Calculated properties

crystal & symmetry & case & functional & result \\
\hline
cubic GaAs & F$\bar{4}$3m, #216 & As PKA, 144-atom simulation box at 0 K, 4 bonded Ga neighbours, knock-on along [-0.2 -1 -0.57] at 29° to the direction towards one of them, Ga atom 2.1 Å forward along the recoil axis and 1.2 Å off it & r²SCAN molecular dynamics & greatest kinetic energy of any other atom (after a recoil of 6.91 eV) 2.5 eV; greatest kinetic energy of any other atom (after a recoil of 8.29 eV) 3.0 eV; greatest kinetic energy of any other atom (after a recoil of 9.95 eV) 3.5 eV; greatest kinetic energy of any other atom (after a recoil of 11.9 eV) 4.2 eV; greatest kinetic energy of any other atom (after a recoil of 14.3 eV) 4.9 eV; greatest kinetic energy of any other atom (after a recoil of 17.2 eV) 5.8 eV \\
HfO2 & - & recoiling O atom, monoclinic baddeleyite structure, axes a < b < c, β = 99°, bonded to 4 Hf, 192-atom cell at 0 K, kicked about 3° off [001], 50° from pointing at a bonded neighbour, on a line that passes 0.2 Å from the O atom 2.6 Å ahead & r²SCAN molecular dynamics & greatest kinetic energy of any other atom (after a recoil of 11.9 eV) 3.3 eV; greatest kinetic energy of any other atom (after a recoil of 17.2 eV) 4.7 eV; greatest kinetic energy of any other atom (after a recoil of 18.8 eV) 4.7 eV \\
AlN & P63mc & recoiling N atom, wurtzite structure, bonded to 4 Al, 192-atom cell at 0 K, kicked about 3° off [0001], 69° from pointing at a bonded neighbour, on a line that passes 0.2 Å from the Al atom 3.1 Å ahead & r²SCAN molecular dynamics & greatest kinetic energy of any other atom (after a recoil of 11.9 eV) 0.5 eV; greatest kinetic energy of any other atom (after a recoil of 14.3 eV) 0.9 eV; greatest kinetic energy of any other atom (after a recoil of 17.2 eV) 2.0 eV; greatest kinetic energy of any other atom (after a recoil of 20.6 eV) 3.8 eV; greatest kinetic energy of any other atom (after a recoil of 24.8 eV) 6.7 eV; greatest kinetic energy of any other atom (after a recoil of 29.7 eV) 10.1 eV \\
cubic MgO & Fm$\bar{3}$m, #225 & Mg PKA, 6 O nearest neighbours, 184-atom supercell at 0 K, initial velocity ~3° from [110] and 43° from the vector to one of those neighbours, aimed to pass 0.1 Å from the Mg atom 3.0 Å ahead & r²SCAN molecular dynamics & greatest kinetic energy of any other atom (after a recoil of 35.7 eV) 17.2 eV \\
SiO$_{2}$ & - & O PKA, α-quartz type, PKA coordinated by 2 Si, 180-atom supercell, 0 K, recoil direction [0.1 0.09 -0.19 1], 54° from the direction to a bonded neighbor, impact parameter 1.3 Å with the Si atom 1.0 Å ahead & r²SCAN molecular dynamics & greatest kinetic energy of any other atom (after a recoil of 11.9 eV) 0.8 eV; greatest kinetic energy of any other atom (after a recoil of 14.3 eV) 2.1 eV; greatest kinetic energy of any other atom (after a recoil of 15.7 eV) 0.9 eV; greatest kinetic energy of any other atom (after a recoil of 17.2 eV) 1.9 eV \\
Al$_{2}$O$_{3}$ & - & O PKA, structure: corundum, PKA coordination: 4 Al, cell: 190 atoms, temperature: 0 K, recoil angle to a bond axis: ~3° (toward that neighbor), angle from head-on to a bonded neighbor: 3°, angle to c axis: 120°, impact parameter: 0.1 Å (Al atom 1.9 Å ahead) & r²SCAN molecular dynamics & greatest kinetic energy of any other atom (after a recoil of 42.8 eV) 29.4 eV \\
cubic Si & Fd$\bar{3}$m, #227 & Si PKA, 144-atom simulation box at 0 K, 4 bonded Si neighbours, knock-on along [0.03 -1 0.37] at 43° to the direction towards one of them, Si atom 4.3 Å forward along the recoil axis and 1.2 Å off it & r²SCAN molecular dynamics & greatest kinetic energy of any other atom (after a recoil of 6.91 eV) 2.8 eV; greatest kinetic energy of any other atom (after a recoil of 8.29 eV) 3.0 eV; greatest kinetic energy of any other atom (after a recoil of 9.95 eV) 2.6 eV; greatest kinetic energy of any other atom (after a recoil of 11.9 eV) 2.6 eV; greatest kinetic energy of any other atom (after a recoil of 14.3 eV) 2.3 eV; greatest kinetic energy of any other atom (after a recoil of 15.7 eV) 3.2 eV \\
Ge & Fd-3m & recoiling Ge atom, bonded to 4 Ge, 144-atom cell at 0 K, kicked along [-1 -0.52 -0.09], 43° from pointing at a bonded neighbour, on a line that passes 1.2 Å from the Ge atom 3.8 Å ahead & r²SCAN molecular dynamics & greatest kinetic energy of any other atom (after a recoil of 17.2 eV) 3.1 eV \\
Si$_{3}$N$_{4}$ & - & Si PKA, β-Si3N4 structure, bonded to 4 N, 182-atom cell at 0 K, kicked along [0.18 -0.36 0.18 -1], 49° from pointing at a bonded neighbour, on a line that passes 0.8 Å from the Si atom 4.1 Å ahead & r²SCAN molecular dynamics & greatest kinetic energy of any other atom (after a recoil of 35.7 eV) 3.0 eV; greatest kinetic energy of any other atom (after a recoil of 42.8 eV) 5.0 eV; greatest kinetic energy of any other atom (after a recoil of 51.4 eV) 7.8 eV; greatest kinetic energy of any other atom (after a recoil of 61.6 eV) 11.4 eV; greatest kinetic energy of any other atom (after a recoil of 67.5 eV) 13.4 eV; greatest kinetic energy of any other atom (after a recoil of 74 eV) 15.9 eV \\
hexagonal SiC & P6$_{3}$mc, #186 & C PKA, polytype 4H, site: one of the inequivalent positions, coordination: 4 Si, cell: 192 atoms at 0 K, recoil direction: [0.59 -1 0.41 -0.04], angle to bonded-neighbor direction: 34°, impact parameter: 0.4 Å to C lying 3.0 Å ahead & r²SCAN molecular dynamics & greatest kinetic energy of any other atom (after a recoil of 11.9 eV) 2.1 eV; greatest kinetic energy of any other atom (after a recoil of 14.3 eV) 2.6 eV; greatest kinetic energy of any other atom (after a recoil of 17.2 eV) 3.0 eV; greatest kinetic energy of any other atom (after a recoil of 20.6 eV) 3.4 eV; greatest kinetic energy of any other atom (after a recoil of 24.8 eV) 3.8 eV; greatest kinetic energy of any other atom (after a recoil of 27.1 eV) 4.0 eV \\
C & Fd-3m & recoiling C atom, bonded to 4 C, 184-atom cell at 0 K, kicked along [-1 -0.48 0.9], 16° from pointing at a bonded neighbour, on a line that passes 0.4 Å from the C atom 1.5 Å ahead & r²SCAN molecular dynamics & greatest kinetic energy of any other atom (after a recoil of 11.9 eV) 4.2 eV; greatest kinetic energy of any other atom (after a recoil of 20.6 eV) 8.4 eV; greatest kinetic energy of any other atom (after a recoil of 24.8 eV) 10.7 eV; greatest kinetic energy of any other atom (after a recoil of 29.7 eV) 13.1 eV; greatest kinetic energy of any other atom (after a recoil of 35.7 eV) 16.4 eV; greatest kinetic energy of any other atom (after a recoil of 42.8 eV) 20.2 eV \\